Calculated properties

CaCu3Re4O12 (calcium copper rhenium oxide) in Im-3
functional: r²SCAN+U
maximum local magnetic moment: 1.06 μ_B
net magnetization: 0.00 T
energetic preference for ferromagnetism over the lowest-lying alternative ordering: -152 meV per magnetic atom

Nb4Mn5Ge3 (niobium manganese germanide) in C2/m, double counting: fixed, bands: pbesol, kelvin: 600
functional: PBEsol+DMFT at 600 K with a fixed double counting, paramagnetic
paramagnetic DMFT band gap: 0.0 eV
DMFT quasiparticle mass enhancement m*/m_b: 3.07
Sommerfeld coefficient γ per formula unit from DMFT: 154.3 mJ/(mol K²)
largest long-lived local moment of the paramagnet along a single axis from dynamical mean-field theory: 1.65 μ_B
largest unscreened (instantaneous) local moment along one axis within DMFT: 2.54 μ_B

CaIrGe2 (calcium iridium germanide) in Cmcm
functional: r2SCAN meta-GGA
mass per unit volume: 8.24 g/cm3
energy relative to competing phases: 53 meV atom⁻¹
cohesive energy: 4.86 eV/atom
electronic DOS g(E_F): 0.40 per eV per atom

CaMnBeP2 (calcium manganese beryllium phosphide) in P3m1
functional: r2SCAN meta-GGA
calculated band-gap energy: 0.8 eV